formula & space group & functional & correction by diffusion Monte Carlo to the cohesive energy [eV per atom] \\
\hline
monoclinic Be23Si5N22 & Pm & diffusion Monte Carlo on cohesion (with LDA's fixed nodes, against r2SCAN) & -0.16 \\
cubic Be13Si3B6C2 & I-43m & diffusion Monte Carlo on cohesion (with LDA's fixed nodes, against r2SCAN) & -0.34 \\
tetragonal CaB2C2 & I4/mcm & diffusion Monte Carlo on cohesion (with LDA's fixed nodes, against r2SCAN+rVV10) & -0.25 \\
Li3AsO4 & Pmn21 & diffusion Monte Carlo on cohesion (with LDA's fixed nodes, against r2SCAN) & 0.05 \\
rhombohedral YSc(BO3)2 & R-3 & diffusion Monte Carlo on cohesion (with LDA's fixed nodes, against r2SCAN) & 0.03 \\
tetragonal Rb2KZrSeClF4 & I4mm & diffusion Monte Carlo on cohesion (with LDA's fixed nodes, against r2SCAN) & 0.00 \\
trigonal yttrium oxycyanamide (Y2O2(CN2)) & P-3m1 & diffusion Monte Carlo on cohesion (with LDA's fixed nodes, against r2SCAN) & 0.10 \\
orthorhombic ScZrO2N & Ibca & diffusion Monte Carlo on cohesion (with LDA's fixed nodes, against r2SCAN+rVV10) & -0.19 \\
orthorhombic NaSi2N3 & Cmc2_1 & diffusion Monte Carlo on cohesion (with LDA's fixed nodes, against r2SCAN) & 0.04 \\
orthorhombic cesium strontium iodide (CsSrI3) & Cmcm & diffusion Monte Carlo on cohesion (with LDA's fixed nodes, against r2SCAN) & 0.18 \\
Cs2C2 & P-62m & diffusion Monte Carlo on cohesion (with LDA's fixed nodes, against r2SCAN) & 0.09 \\
monoclinic Mg5Be7As8 & P2_1/m & diffusion Monte Carlo on cohesion (with LDA's fixed nodes, against r2SCAN+rVV10) & -0.36 \\
BrF & P212121 & diffusion Monte Carlo on cohesion (with LDA's fixed nodes, against r2SCAN+rVV10) & -0.26 \\
monoclinic BeAs2O6 & C2 & diffusion Monte Carlo on cohesion (with LDA's fixed nodes, against r2SCAN+rVV10) & -0.10 \\
Mg3Te2Se & Cc & diffusion Monte Carlo on cohesion (with LDA's fixed nodes, against r2SCAN+rVV10) & -0.08 \\
cristobalite-type phosphorus oxynitride & I2_12_12_1 & diffusion Monte Carlo on cohesion (with LDA's fixed nodes, against r2SCAN+rVV10) & -0.11 \\
alpha-magnesium sulfate & - & diffusion Monte Carlo on cohesion (with LDA's fixed nodes, against r2SCAN+rVV10) & -0.15 \\
rutile MgF2 & P42/mnm & diffusion Monte Carlo on cohesion (with LDA's fixed nodes, against r2SCAN) & -0.02 \\
(ClOF3)(ClF3) & P212121 & diffusion Monte Carlo on cohesion (with LDA's fixed nodes, against r2SCAN+rVV10) & -0.32 \\
orthorhombic Ba2Si5N8 & Pmn2_1 & diffusion Monte Carlo on cohesion (with LDA's fixed nodes, against r2SCAN) & 0.02 \\
rhombohedral SiB2CS2 & R3m & diffusion Monte Carlo on cohesion (with LDA's fixed nodes, against r2SCAN+rVV10) & -0.14 \\
rhombohedral Cs2BaI4 & R-3 & diffusion Monte Carlo on cohesion (with LDA's fixed nodes, against r2SCAN) & 0.11 \\
trigonal silica (SiO2) & P3_121 & diffusion Monte Carlo on cohesion (with LDA's fixed nodes, against r2SCAN+rVV10) & -0.01 \\
hexagonal lithium fluoride (LiF) & P6_3/mmc & diffusion Monte Carlo on cohesion (with LDA's fixed nodes, against r2SCAN) & 0.09 \\